Simulation summary

Q: What does WC give for GaAlSb2 (R3m) (+2.4% biaxial strain in the (0001) plane, other dimensions held)?
A: The energy relative to the unstrained cell is 12.04 meV/atom and the mean in-plane stress, positive in tension is 2.787 GPa.